Relaxed structures from a DFT study of Mn on Al's site in In3AlAs4 (P-43m)

They can include metastable forms and reference structures, such as a clean host or a free molecule. Learned potentials proposed many of the starting structures, and made any amorphous part.

A periodic cell (Al5As24In18Mn, charge +1, net moment 3 μB), relaxed in HSE06 with forces of up to 0.18 eV/Å left:
48
Lattice="-5.9727 -5.9727 5.9727 -5.9727 5.9727 5.9727 -5.9727 0 -11.9455" pbc="T T T"
As -7.405 1.422 -7.416
In -8.932 -2.988 -5.998
Al -5.977 0.003 -5.976
In -8.934 2.989 -5.984
As -10.507 1.455 -4.556
As -10.482 -4.547 -4.537
As -7.409 -1.428 -4.546
As -4.55 1.443 -4.547
In -11.956 -3.003 -2.997
In -5.973 -2.98 -2.995
In -14.879 -0.018 -3.028
In -8.96 0.009 -2.993
In -3.028 -0.022 -3.002
In -11.919 3.012 -3.001
As -13.367 1.44 -1.462
As -16.431 -1.395 -1.448
As -10.511 -1.434 -1.447
As -4.566 -1.43 -1.422
As -7.401 1.43 -1.431
As -10.508 4.555 -1.428
In -8.964 -2.983 -0.003
Al -11.938 0.013 -0.017
Al -5.985 0.007 0.018
In -8.955 2.98 -0.001
As -13.357 -1.428 1.416
As -7.412 -1.442 1.448
As -10.514 1.432 1.428
As -7.405 4.56 1.432
As -1.495 -1.393 1.46
As -4.558 1.439 1.452
In -11.946 -2.978 2.99
In -5.964 -3.006 2.997
In -14.891 -0.027 2.998
In -8.959 0.01 2.99
In -3.042 -0.004 3.026
In -5.984 3.012 2.994
As -10.517 -1.418 4.544
As -13.374 1.446 4.542
As -7.404 1.456 4.55
As -7.451 -4.546 4.551
As -4.569 -1.446 4.569
In -8.995 -2.982 5.987
Al -11.945 0.011 5.973
Al -5.975 0.018 5.974
In -8.979 2.992 5.968
Mn -5.975 5.94 5.97
As -7.381 -1.447 7.374
As -10.509 1.424 7.421

A periodic cell (Al5As24In18Mn, net moment 4 μB), relaxed in HSE06 with forces of up to 0.17 eV/Å left:
48
Lattice="-5.9727 -5.9727 5.9727 -5.9727 5.9727 5.9727 -5.9727 0 -11.9455" pbc="T T T"
As -7.428 1.432 -7.409
In -8.958 -3.027 -5.969
Al -5.995 0.001 -5.988
In -8.953 3.025 -5.986
As -7.418 -1.436 -4.553
As -4.576 1.45 -4.573
As -10.518 1.467 -4.555
As -10.474 -4.581 -4.488
In -11.93 -3.016 -2.985
In -5.975 -2.978 -2.994
In -14.867 -0.029 -3.04
In -8.971 0.01 -3.009
In -3.038 0.012 -3.04
In -11.938 3.023 -2.986
As -13.366 1.429 -1.451
As -10.516 -1.424 -1.441
As -4.554 -1.418 -1.444
As -7.41 1.428 -1.445
As -10.502 4.553 -1.422
In -8.964 -2.973 -0.003
Al -11.936 0.009 0.002
Al -5.986 0.002 -0.001
In -8.957 2.977 -0.002
As -13.367 -1.417 1.438
As -7.409 -1.431 1.442
As -10.505 1.431 1.443
As -4.559 1.428 1.44
As -7.412 4.554 1.421
As -1.486 -1.386 1.486
In -11.943 -2.975 2.99
In -5.989 -3.02 2.985
In -14.88 0.011 3.035
In -8.948 0.01 3.007
In -3.056 -0.014 3.039
In -5.968 3.024 2.978
As -7.458 -4.582 4.498
As -7.395 1.469 4.548
As -4.58 -1.473 4.577
As -10.507 -1.429 4.552
As -13.347 1.453 4.571
In -8.966 -3.021 5.96
Al -11.927 0.008 5.987
Al -5.975 0.016 5.973
In -8.961 3.026 5.971
Mn -5.976 5.965 5.974
As -7.367 -1.473 7.366
As -10.486 1.435 7.413
As -10.469 -1.389 10.468

A periodic cell (Al5As24In18Mn, charge -1, net moment 5 μB), relaxed in HSE06:
48
Lattice="-5.9727 -5.9727 5.9727 -5.9727 5.9727 5.9727 -5.9727 0 -11.9455" pbc="T T T"
As -7.393 1.416 -7.43
Al -5.964 0.006 -5.995
In -8.951 2.97 -6.013
In -8.955 -2.976 -5.945
As -4.551 1.444 -4.56
As -10.477 -4.499 -4.5
As -7.385 -1.408 -4.543
As -10.517 1.444 -4.542
In -11.918 -2.971 -2.981
In -5.97 -2.972 -2.98
In -14.926 -0.042 -2.988
In -8.965 0.008 -2.996
In -2.991 0.031 -2.999
In -11.983 2.97 -2.974
As -10.518 -1.4 -1.413
As -4.524 -1.431 -1.434
As -13.394 1.415 -1.412
As -7.404 1.44 -1.444
As -10.511 4.535 -1.444
In -8.96 -2.97 -0.003
Al -11.96 0.009 0.023
Al -5.962 0.009 -0.023
In -8.961 2.99 -0.003
As -13.395 -1.433 1.433
As -7.402 -1.401 1.41
As -10.514 1.44 1.441
As -4.525 1.416 1.41
As -7.41 4.532 1.441
In -11.948 -2.972 2.977
In -6 -2.97 2.978
In -14.928 0.031 2.995
In -8.954 0.007 2.993
In -2.995 -0.042 2.986
In -5.935 2.972 2.972
As -7.441 -4.499 4.496
As -10.535 -1.407 4.541
As -7.402 1.444 4.539
As -4.515 4.503 4.511
As -4.555 -1.436 4.555
As -13.367 1.444 4.557
In -8.965 -2.977 5.939
Mn -5.977 -5.964 5.976
Al -11.958 0.006 5.995
Al -5.975 0.005 5.974
In -8.97 2.968 6.008
As -7.394 -1.438 7.39
As -10.527 1.416 7.428
As -7.436 4.497 7.435

A periodic cell (Al5As24In18Mn, charge +4), relaxed in HSE06 with forces of up to 0.11 eV/Å left:
48
Lattice="-5.9727 -5.9727 5.9727 -5.9727 5.9727 5.9727 -5.9727 0 -11.9455" pbc="T T T"
As -7.254 -1.272 -10.633
In -8.969 0.046 -8.928
As -10.498 -1.45 -7.412
As -7.395 1.438 -7.385
Mn -11.952 -5.957 -5.959
In -8.942 -2.991 -5.988
Al -5.989 -0.003 -5.92
In -8.956 2.967 -5.918
As -10.641 -4.62 -4.658
As -10.532 1.403 -4.56
As -7.417 -1.45 -4.521
As -4.534 1.44 -4.529
In -11.981 -2.987 -2.996
In -8.945 -0.003 -2.979
In -3.014 -0.009 -2.978
In -11.876 2.945 -2.956
In -5.987 2.974 -2.997
As -10.494 -1.458 -1.461
As -4.536 -1.398 -1.389
As -13.378 1.424 -1.432
As -7.407 1.44 -1.427
As -10.535 4.591 -1.425
In -8.959 -3.014 -0.009
Al -11.899 -0.008 -0.027
Al -6.016 -0.011 0.028
In -8.955 2.972 0.003
As -7.425 -1.463 1.446
As -13.369 -1.392 1.402
As -10.51 1.44 1.426
As -4.553 1.437 1.438
As -7.397 4.605 1.428
In -5.94 -2.989 2.983
In -14.933 -0.002 2.97
In -8.959 0.004 2.977
In -11.928 2.987 2.988
In -6.04 2.963 2.955
As -10.515 -1.436 4.522
As -13.378 1.44 4.51
As -7.389 1.426 4.549
As -7.274 -4.625 4.673
Al -11.938 0.012 5.927
Al -5.971 -0.024 5.949
In -8.959 2.961 5.925
In -8.995 -2.998 5.98
As -7.416 -1.436 7.39
As -10.524 1.445 7.387
In -8.948 0.046 8.919
As -10.666 -1.253 10.657

A periodic cell (Al5As24In18Mn, charge +4), relaxed in HSE06:
48
Lattice="-5.9727 -5.9727 5.9727 -5.9727 5.9727 5.9727 -5.9727 0 -11.9455" pbc="T T T"
As -7.414 -1.408 -10.48
As -7.397 1.433 -7.417
In -8.931 -2.971 -5.991
Al -5.985 -0.001 -5.972
In -8.955 2.977 -5.953
Mn -11.944 5.963 -5.959
As -10.519 1.422 -4.557
As -4.557 1.431 -4.562
As -10.495 -4.538 -4.533
As -7.401 -1.417 -4.529
In -11.956 -2.977 -2.976
In -5.964 -2.972 -2.988
In -8.974 0.009 -2.98
In -3.019 -0.008 -3
In -11.906 2.962 -2.98
In -5.973 2.974 -2.981
As -16.469 -1.403 -1.437
As -10.512 -1.431 -1.423
As -4.568 -1.398 -1.398
As -13.378 1.42 -1.422
As -7.406 1.441 -1.428
As -10.517 4.567 -1.433
In -8.949 -3 -0.012
Al -11.921 0.005 0.013
Al -6.01 0.02 0.025
In -8.985 2.981 0
As -13.353 -1.433 1.418
As -7.424 -1.435 1.432
As -10.514 1.443 1.441
As -4.549 1.434 1.449
As -7.388 4.577 1.412
In -5.955 -2.98 2.957
In -14.903 -0.018 2.986
In -8.957 0.015 2.985
In -3.028 0.003 3.021
In -6.004 2.998 2.986
As -7.403 -4.546 4.54
As -10.506 -1.426 4.526
As -13.367 1.441 4.527
As -7.396 1.437 4.541
As -4.566 -1.451 4.558
Al -11.938 0.01 5.933
In -8.953 2.979 5.946
In -9.013 -2.987 5.987
Al -5.975 0.011 5.959
As -7.386 -1.446 7.371
As -10.522 1.427 7.394
In -8.932 -0.001 8.918

A periodic cell (Al5As24In18Mn, charge +2, net moment 2 μB), relaxed in HSE06:
48
Lattice="-5.9727 -5.9727 5.9727 -5.9727 5.9727 5.9727 -5.9727 0 -11.9455" pbc="T T T"
As -10.527 -1.443 -7.389
As -7.401 1.434 -7.414
In -8.931 -2.969 -5.99
Al -5.975 0.005 -5.971
In -8.949 2.98 -5.949
As -4.549 1.445 -4.554
As -10.484 -4.538 -4.523
As -7.4 -1.42 -4.537
As -10.51 1.434 -4.541
In -11.958 -2.971 -2.977
In -8.95 0.002 -2.98
In -3.027 -0.023 -3.015
In -11.904 2.987 -2.974
In -5.972 2.982 -2.983
As -16.467 -1.427 -1.444
As -10.504 -1.427 -1.431
As -4.557 -1.424 -1.429
As -13.38 1.434 -1.437
As -7.399 1.435 -1.431
As -10.509 4.56 -1.426
In -8.958 -2.989 -0.005
Al -11.94 0.005 -0.005
Al -5.983 0.007 0.005
Mn -0.009 0.002 0.009
In -8.96 2.975 -0.005
As -13.363 -1.427 1.425
As -7.414 -1.429 1.427
As -10.516 1.434 1.428
As -4.541 1.437 1.437
As -7.411 4.557 1.423
As -1.468 -1.442 1.457
In -5.961 -2.97 2.972
In -14.891 -0.025 3.009
In -8.967 -0.001 2.977
In -3.016 0.018 3.012
In -11.945 2.983 2.977
In -6.013 2.989 2.972
As -7.433 -4.538 4.52
As -10.519 -1.423 4.533
As -13.368 1.443 4.546
As -7.409 1.436 4.539
In -8.974 2.979 5.944
In -8.984 -2.971 5.984
Al -11.944 0.001 5.968
Al -5.975 0.014 5.973
As -7.395 -1.44 7.391
As -10.522 1.431 7.414
In -8.934 0.018 8.932

A periodic cell (Al5As24In18Mn, charge -2, net moment 4 μB), relaxed in HSE06:
48
Lattice="-5.9727 -5.9727 5.9727 -5.9727 5.9727 5.9727 -5.9727 0 -11.9455" pbc="T T T"
As -10.538 -1.446 -7.361
As -7.405 1.403 -7.447
Al -11.948 0.003 -5.968
Al -5.97 0.017 -6.016
In -8.935 2.979 -6.025
In -8.937 -2.975 -5.937
As -13.35 -1.442 -4.561
As -4.559 1.428 -4.574
As -10.517 1.459 -4.552
As -10.463 -4.493 -4.487
As -7.382 -1.39 -4.545
In -11.916 -2.972 -2.969
In -5.987 -2.985 -2.985
In -14.919 -0.072 -2.989
In -8.974 0.025 -3.003
In -2.991 0.029 -2.997
In -11.968 2.979 -2.971
As -10.511 -1.403 -1.41
As -4.53 -1.442 -1.438
As -13.39 1.408 -1.418
As -7.399 1.437 -1.444
As -10.505 4.536 -1.444
In -8.962 -2.99 0.001
Al -11.97 0.001 0.022
Al -5.96 0.01 -0.018
In -8.963 2.968 -0.008
As -13.39 -1.449 1.44
As -7.417 -1.391 1.405
As -10.525 1.443 1.441
As -4.522 1.413 1.413
As -7.414 4.527 1.434
In -11.927 -2.995 2.979
In -5.989 -2.943 2.958
In -3.013 -0.082 2.99
In -14.914 0.039 3.002
In -8.951 0.028 2.996
In -5.946 2.978 2.966
As -7.452 -4.469 4.476
As -10.54 -1.392 4.541
As -7.399 1.452 4.546
As -4.527 4.503 4.512
As -13.352 1.443 4.579
In -8.976 -2.954 5.939
Mn -5.994 -5.939 5.971
Al -11.946 0.007 6.011
In -8.982 2.969 6.011
As -10.52 1.404 7.441
As -7.44 4.492 7.437

A periodic cell (Al5As24In18Mn, charge -3, net moment 3 μB), relaxed in HSE06:
48
Lattice="-5.9727 -5.9727 5.9727 -5.9727 5.9727 5.9727 -5.9727 0 -11.9455" pbc="T T T"
As -10.53 -1.45 -7.369
As -7.393 1.404 -7.447
Al -11.946 -0.012 -5.971
Al -5.962 0.022 -5.999
In -8.934 2.971 -6.034
In -8.961 -2.996 -5.925
As -13.339 -1.454 -4.561
As -7.394 -1.384 -4.555
As -4.549 1.445 -4.573
As -10.525 1.464 -4.56
As -10.479 -4.553 -4.514
In -11.891 -3.002 -2.992
In -5.984 -2.947 -2.993
In -14.899 -0.048 -2.992
In -8.984 0.022 -3.005
In -3 0.013 -2.998
In -11.968 2.987 -2.977
As -16.452 -1.455 -1.463
As -7.406 1.443 -1.455
As -10.529 -1.395 -1.41
As -4.54 -1.433 -1.417
As -13.378 1.425 -1.406
As -10.508 4.545 -1.442
In -8.958 -2.945 -0.005
Al -11.96 0.003 0.033
Al -5.981 0.009 -0.018
In -8.968 2.982 -0.007
As -13.386 -1.454 1.43
As -7.4 -1.395 1.423
As -10.524 1.443 1.449
As -4.542 1.435 1.401
As -7.408 4.531 1.43
As -1.506 -1.482 1.489
In -11.922 -2.969 2.982
In -5.982 -2.969 2.976
In -14.901 0.026 3
In -8.945 0.024 2.996
In -3.031 -0.032 2.987
In -5.94 2.988 2.983
As -7.44 -4.506 4.485
As -10.53 -1.388 4.55
As -7.392 1.448 4.553
As -13.359 1.462 4.567
In -8.95 -2.966 5.929
Al -11.953 0.013 5.994
In -8.985 2.956 6.01
Mn -6.02 5.935 5.98
As -10.525 1.396 7.438

A periodic cell (Al5As24In18Mn, charge +4, net moment 4 μB), relaxed in HSE06 with forces of up to 0.14 eV/Å left:
48
Lattice="-5.9727 -5.9727 5.9727 -5.9727 5.9727 5.9727 -5.9727 0 -11.9455" pbc="T T T"
As -7.411 1.452 -7.41
In -8.948 -2.987 -6.009
Al -6.001 0.008 -5.971
In -8.959 2.997 -5.954
As -13.356 -1.426 -4.554
As -10.507 -4.557 -4.541
As -7.424 -1.422 -4.543
As -4.564 1.427 -4.537
As -10.51 1.451 -4.541
In -11.965 -2.982 -2.98
In -14.889 0.029 -3.021
In -8.968 0.001 -2.989
In -3.012 -0.04 -3.001
In -11.914 3.004 -3.002
In -5.965 2.967 -2.957
As -16.461 -1.382 -1.439
As -10.493 -1.449 -1.431
As -4.593 -1.434 -1.432
As -13.356 1.447 -1.43
As -7.419 1.432 -1.428
As -10.518 4.57 -1.409
In -8.956 -3.03 0.004
Al -11.917 -0.008 -0.021
Al -6.002 0.001 0.008
Mn -0.012 -0.002 0.008
In -8.951 2.985 -0.003
As -13.334 -1.426 1.433
As -7.423 -1.441 1.429
As -1.476 -1.399 1.448
As -10.508 1.423 1.433
As -4.56 1.446 1.425
As -7.404 4.569 1.419
In -11.957 2.968 2.937
In -5.954 -2.984 2.975
In -14.904 -0.039 2.973
In -8.942 -0.002 2.989
In -3.029 0.03 3.019
In -5.996 2.999 2.993
As -7.421 -4.562 4.537
As -10.497 -1.428 4.539
As -7.406 1.452 4.541
As -4.567 -1.426 4.556
As -13.368 1.418 4.552
In -8.962 2.993 5.943
In -8.966 -2.985 6.002
Al -11.908 -0.005 5.969
Al -5.975 0.03 5.975
As -10.51 1.447 7.412

A periodic cell (Al5As24In18Mn, charge +1, net moment 3 μB), relaxed in DD-RSH-CAM:
48
Lattice="-5.9727 -5.9727 5.9727 -5.9727 5.9727 5.9727 -5.9727 0 -11.9455" pbc="T T T"
As -7.393 1.414 -7.418
In -8.93 -2.979 -5.992
Al -5.97 -0.003 -5.991
In -8.934 2.977 -5.997
As -7.394 -1.415 -4.551
As -4.562 1.438 -4.564
As -10.512 1.454 -4.556
As -10.443 -4.492 -4.478
In -11.949 -2.982 -2.979
In -5.975 -2.982 -2.993
In -14.878 -0.029 -3.031
In -8.964 0.007 -2.997
In -3.028 -0.014 -3.016
In -11.928 2.99 -2.982
As -16.414 -1.435 -1.481
As -10.518 -1.409 -1.422
As -4.555 -1.435 -1.431
As -13.375 1.421 -1.439
As -7.396 1.427 -1.437
As -10.503 4.547 -1.429
In -8.966 -2.98 -0.002
Al -11.946 0.015 0.009
Al -5.974 0.004 -0.007
In -8.952 2.976 -0.001
As -13.368 -1.431 1.42
As -7.407 -1.419 1.425
As -10.515 1.432 1.435
As -4.552 1.42 1.427
As -7.405 4.55 1.435
As -1.521 -1.445 1.503
In -11.944 -2.977 2.986
In -5.972 -2.989 2.981
In -14.889 -0.018 3.008
In -8.956 0.007 2.996
In -3.043 -0.008 3.029
In -5.964 2.992 2.975
As -7.492 -4.497 4.498
As -7.398 1.456 4.545
As -10.535 -1.403 4.55
As -4.581 -1.443 4.575
As -13.365 1.445 4.559
In -8.999 -2.972 5.978
Al -11.955 0.009 5.987
Al -5.976 0.024 5.974
In -8.978 2.978 5.973
Mn -5.975 5.953 5.974
As -7.37 -1.442 7.365
As -10.521 1.416 7.424

A periodic cell (Al5As24In18Mn, net moment 4 μB), relaxed in DD-RSH-CAM:
48
Lattice="-5.9727 -5.9727 5.9727 -5.9727 5.9727 5.9727 -5.9727 0 -11.9455" pbc="T T T"
As -7.411 1.418 -7.416
In -8.953 -3.005 -5.969
Al -5.986 -0.001 -5.995
In -8.939 3.003 -5.992
As -7.403 -1.425 -4.556
As -4.579 1.445 -4.581
As -10.518 1.459 -4.558
As -10.45 -4.532 -4.456
In -11.93 -2.991 -2.973
In -5.975 -2.978 -2.991
In -14.87 -0.036 -3.031
In -8.972 0.008 -3.009
In -3.033 0.015 -3.042
In -11.935 2.998 -2.971
As -16.419 -1.443 -1.495
As -10.521 -1.406 -1.425
As -4.549 -1.42 -1.444
As -13.371 1.418 -1.427
As -7.404 1.428 -1.449
As -10.503 4.548 -1.421
In -8.966 -2.969 -0.002
Al -11.937 0.012 0.02
Al -5.982 0.003 -0.018
In -8.952 2.977 -0.002
As -13.372 -1.418 1.435
As -7.403 -1.413 1.425
As -10.507 1.433 1.445
As -4.557 1.418 1.417
As -7.407 4.551 1.424
As -1.515 -1.451 1.516
In -11.943 -2.972 2.986
In -5.994 -2.999 2.974
In -14.881 0.013 3.036
In -8.947 0.009 3.007
In -3.054 -0.012 3.029
In -5.96 3.003 2.965
As -7.485 -4.532 4.473
As -7.39 1.46 4.548
As -4.585 -1.459 4.577
As -10.523 -1.413 4.555
As -13.348 1.451 4.578
In -8.975 -2.998 5.956
Al -11.939 0.01 5.99
Al -5.975 0.018 5.974
In -8.974 3 5.969
Mn -5.977 5.967 5.975
As -7.366 -1.459 7.364
As -10.504 1.42 7.422

A periodic cell (Al5As24In18Mn, charge -1, net moment 5 μB), relaxed in DD-RSH-CAM:
48
Lattice="-5.9727 -5.9727 5.9727 -5.9727 5.9727 5.9727 -5.9727 0 -11.9455" pbc="T T T"
As -7.387 1.411 -7.43
Al -5.962 0.005 -5.997
In -8.945 2.963 -6.012
In -8.948 -2.97 -5.945
As -4.557 1.443 -4.566
As -10.462 -4.484 -4.485
As -7.378 -1.402 -4.543
As -10.518 1.441 -4.544
In -11.917 -2.964 -2.974
In -5.969 -2.973 -2.98
In -14.92 -0.041 -2.993
In -8.965 0.007 -2.995
In -2.998 0.03 -3.006
In -11.982 2.964 -2.968
As -10.519 -1.393 -1.405
As -4.527 -1.43 -1.433
As -13.392 1.409 -1.406
As -7.402 1.438 -1.442
As -10.512 4.536 -1.442
In -8.96 -2.97 -0.003
Al -11.96 0.009 0.027
Al -5.962 0.009 -0.027
In -8.961 2.988 -0.003
As -13.393 -1.432 1.432
As -7.402 -1.395 1.403
As -10.517 1.437 1.439
As -4.527 1.411 1.404
As -7.41 4.533 1.439
In -11.948 -2.973 2.977
In -6.001 -2.963 2.971
In -14.921 0.03 3.001
In -8.954 0.007 2.992
In -3.001 -0.042 2.992
In -5.936 2.966 2.966
As -7.456 -4.484 4.481
As -10.542 -1.401 4.542
As -7.4 1.441 4.541
As -4.5 4.488 4.497
As -4.561 -1.435 4.561
As -13.361 1.443 4.563
In -8.972 -2.97 5.939
Mn -5.977 -5.963 5.976
Al -11.96 0.004 5.997
Al -5.976 0.008 5.974
In -8.977 2.962 6.006
As -7.388 -1.437 7.384
As -10.533 1.411 7.427
As -7.451 4.482 7.45

A periodic cell (Al5As24In18Mn, charge +4), relaxed in DD-RSH-CAM:
48
Lattice="-5.9727 -5.9727 5.9727 -5.9727 5.9727 5.9727 -5.9727 0 -11.9455" pbc="T T T"
In -8.985 0.001 -8.931
As -10.528 -1.419 -7.384
As -7.385 1.442 -7.421
In -8.954 -3.03 -5.972
Al -5.974 0.025 -5.976
In -8.935 2.98 -5.983
As -10.54 -4.617 -4.6
As -7.411 -1.405 -4.563
As -10.515 1.439 -4.568
As -4.54 1.43 -4.549
In -11.919 -3.027 -3.036
In -8.985 0.014 -2.988
In -3.014 0.005 -2.959
In -11.936 3.007 -3.02
In -5.96 2.972 -2.972
As -10.515 -1.443 -1.457
As -4.577 -1.413 -1.41
As -16.502 -1.347 -1.365
As -13.354 1.438 -1.447
As -7.405 1.418 -1.42
As -10.532 4.573 -1.435
In -8.958 -3.007 -0.005
Al -11.914 -0.01 -0.029
Al -6.007 -0.019 0.03
In -8.956 3.016 -0.005
As -13.331 -1.417 1.414
As -1.426 -1.351 1.376
As -10.515 1.428 1.416
As -4.578 1.444 1.447
As -7.383 4.581 1.427
As -7.408 -1.447 1.461
In -5.992 -3.029 3.029
In -14.9 -0.001 2.967
In -8.944 0.013 2.974
In -11.951 2.976 2.968
In -5.982 3.019 3.017
As -13.373 1.441 4.537
As -7.378 -4.598 4.607
As -10.516 -1.392 4.565
As -7.409 1.442 4.556
In -8.984 -3.025 5.969
Al -11.946 0.043 5.973
Al -5.976 0.015 5.962
In -8.981 2.972 5.975
Mn -5.982 5.943 5.977
As -7.387 -1.415 7.384
As -10.527 1.444 7.426
In -8.942 -0.008 8.927

A periodic cell (Al5As24In18Mn, charge +4), relaxed in DD-RSH-CAM:
48
Lattice="-5.9727 -5.9727 5.9727 -5.9727 5.9727 5.9727 -5.9727 0 -11.9455" pbc="T T T"
As -7.464 -1.462 -10.428
As -7.399 1.422 -7.433
In -8.915 -2.955 -5.997
Al -5.987 0.003 -5.996
In -8.954 2.964 -5.968
Mn -11.938 5.966 -5.952
As -10.527 1.418 -4.564
As -4.573 1.436 -4.584
As -10.435 -4.489 -4.486
As -7.387 -1.397 -4.532
In -11.956 -2.968 -2.971
In -5.966 -2.96 -2.988
In -14.882 -0.002 -3.03
In -8.979 0.013 -2.987
In -3.027 -0.004 -3.021
In -11.908 2.957 -2.975
In -5.974 2.975 -2.985
As -16.422 -1.447 -1.49
As -10.514 -1.418 -1.409
As -4.565 -1.397 -1.393
As -13.37 1.416 -1.412
As -7.405 1.44 -1.423
As -10.515 4.566 -1.435
In -8.937 -2.992 -0.013
Al -11.925 0.01 0.028
Al -6.005 0.023 0.025
In -8.991 2.977 0.004
As -13.361 -1.437 1.411
As -7.43 -1.422 1.424
As -4.548 1.425 1.442
As -7.389 4.569 1.411
As -10.513 1.44 1.453
In -5.959 -2.977 2.951
In -14.884 -0.014 2.995
In -8.951 0.013 3.004
In -3.045 -0.011 3.023
In -6 2.989 2.982
As -7.459 -4.512 4.496
As -10.521 -1.423 4.526
As -13.353 1.442 4.541
As -7.396 1.439 4.547
As -4.579 -1.456 4.568
Al -11.937 0.004 5.942
In -9.02 -2.978 5.988
Al -5.983 0.007 5.96
In -8.952 2.975 5.96
As -7.381 -1.454 7.362
As -10.528 1.416 7.4

A periodic cell (Al5As24In18Mn, charge +2, net moment 2 μB), relaxed in DD-RSH-CAM:
48
Lattice="-5.9727 -5.9727 5.9727 -5.9727 5.9727 5.9727 -5.9727 0 -11.9455" pbc="T T T"
As -7.394 1.421 -7.418
In -8.925 -2.966 -5.981
Al -5.971 0.004 -5.978
In -8.942 2.971 -5.96
As -4.56 1.448 -4.566
As -10.447 -4.507 -4.486
As -7.389 -1.407 -4.539
As -10.514 1.435 -4.544
In -11.948 -2.968 -2.972
In -14.898 0.003 -3.017
In -8.953 0.006 -2.983
In -3.033 -0.013 -3.023
In -11.912 2.979 -2.964
In -5.974 2.984 -2.985
As -16.435 -1.463 -1.478
As -10.508 -1.411 -1.419
As -4.555 -1.42 -1.428
As -13.379 1.421 -1.425
As -7.396 1.436 -1.43
As -10.509 4.562 -1.424
In -8.959 -2.987 -0.005
Al -11.941 0.006 0.006
Al -5.981 0.007 -0.006
Mn -0.01 0.003 0.009
In -8.96 2.976 -0.005
As -13.365 -1.424 1.424
As -7.411 -1.414 1.417
As -10.518 1.435 1.428
As -4.541 1.424 1.424
As -7.411 4.56 1.423
As -1.5 -1.479 1.492
In -5.97 -2.967 2.966
In -14.885 -0.016 3.016
In -8.964 0.002 2.98
In -3.026 0.004 3.016
In -11.943 2.985 2.979
In -6.003 2.982 2.962
As -7.469 -4.508 4.483
As -10.531 -1.408 4.535
As -7.404 1.436 4.541
As -4.567 -1.444 4.569
As -13.358 1.447 4.558
In -8.991 -2.968 5.973
Al -11.949 0.001 5.973
Al -5.976 0.018 5.975
In -8.98 2.969 5.952
As -7.384 -1.443 7.38
As -10.529 1.418 7.417

A periodic cell (Al5As24In18Mn, charge -2, net moment 4 μB), relaxed in DD-RSH-CAM:
48
Lattice="-5.9727 -5.9727 5.9727 -5.9727 5.9727 5.9727 -5.9727 0 -11.9455" pbc="T T T"
As -10.546 -1.441 -7.359
As -7.397 1.398 -7.448
Al -5.97 0.016 -6.017
In -8.93 2.967 -6.02
In -8.931 -2.965 -5.939
As -13.346 -1.44 -4.57
As -4.569 1.432 -4.581
As -10.522 1.453 -4.555
As -10.448 -4.478 -4.477
As -7.374 -1.384 -4.548
In -11.914 -2.964 -2.965
In -5.988 -2.986 -2.986
In -14.909 -0.072 -2.992
In -8.974 0.024 -3.004
In -3.002 0.031 -3.007
In -11.966 2.971 -2.964
As -10.515 -1.392 -1.403
As -4.532 -1.44 -1.437
As -13.387 1.404 -1.408
As -7.399 1.437 -1.445
As -10.506 4.538 -1.441
In -8.962 -2.988 -0.001
Al -11.966 0.006 0.029
Al -5.961 0.009 -0.025
In -8.963 2.969 -0.005
As -13.388 -1.445 1.437
As -7.409 -1.389 1.399
As -10.522 1.438 1.444
As -4.528 1.408 1.402
As -7.413 4.531 1.435
In -11.928 -2.992 2.981
In -5.989 -2.943 2.954
In -3.023 -0.075 2.994
In -14.91 0.039 3.007
In -8.946 0.021 3
In -5.94 2.976 2.961
As -7.47 -4.46 4.459
As -10.547 -1.385 4.545
As -7.393 1.451 4.546
As -4.505 4.489 4.503
As -13.348 1.439 4.583
In -8.98 -2.95 5.936
Mn -5.996 -5.944 5.974
Al -11.95 0.007 6.015
Al -5.977 0.002 5.975
In -8.988 2.962 6.009
As -10.524 1.396 7.44
As -7.458 4.475 7.457

A periodic cell (Al5As24In18Mn, charge -3, net moment 3 μB), relaxed in DD-RSH-CAM:
48
Lattice="-5.9727 -5.9727 5.9727 -5.9727 5.9727 5.9727 -5.9727 0 -11.9455" pbc="T T T"
As -10.548 -1.439 -7.361
As -7.393 1.413 -7.442
In -8.943 -2.973 -5.953
Al -11.945 0.007 -5.969
Al -5.973 0.014 -6.009
In -8.941 2.963 -6.017
As -7.384 -1.389 -4.563
As -10.525 1.446 -4.554
As -4.571 1.432 -4.585
As -10.441 -4.487 -4.469
In -11.915 -2.964 -2.977
In -5.993 -2.957 -2.984
In -14.896 -0.047 -2.999
In -8.973 0.008 -3.007
In -3.006 0.03 -3.021
In -11.967 2.97 -2.971
As -7.407 1.448 -1.454
As -10.515 -1.395 -1.399
As -4.529 -1.426 -1.435
As -13.378 1.402 -1.4
As -10.525 4.545 -1.433
In -8.956 -2.976 0.001
Al -11.951 0 0.042
Al -5.98 0.006 -0.037
Mn -0.021 0.004 0.011
In -8.961 3.001 -0.011
As -13.388 -1.444 1.432
As -7.405 -1.392 1.41
As -4.534 1.405 1.392
As -10.513 1.455 1.446
As -7.403 4.535 1.435
As -1.506 -1.501 1.493
In -11.915 -2.97 2.98
In -5.98 -2.96 2.963
In -14.903 0.015 3.022
In -8.953 0.016 3.004
In -3.03 -0.048 3.004
In -5.945 2.959 2.963
As -7.466 -4.472 4.464
As -4.495 4.486 4.484
As -10.545 -1.39 4.564
As -13.346 1.438 4.576
As -7.387 1.441 4.552
In -8.969 -2.966 5.94
Al -11.957 0.008 6.009
In -8.988 2.946 6
As -7.371 -1.435 7.37
As -10.528 1.395 7.437
